First-principles data

| crystal | symmetry | method | remark | result |
|---|---|---|---|---|
| monoclinic Na2ZnRhO4 | #13 | a calculation of effective masses (r²SCAN on HSE06's structure, without spin-orbit coupling) | or more | heaviest principal electron mass 50 m_e; largest principal effective mass of holes 50 m_e |
| Li2NbOF5 | Cm | r²SCAN+rVV10 | or more | heaviest principal electron mass 50 m_e |
| triclinic Ni16SnSi15O48 | #1 | r²SCAN+U | or more | heaviest principal electron mass 50 m_e; largest principal effective mass of holes 50 m_e |
| monoclinic ZrVO4 | #13 | r²SCAN+rVV10 | - | heaviest principal electron mass 3.51 m_e; largest principal effective mass of holes 3.60 m_e |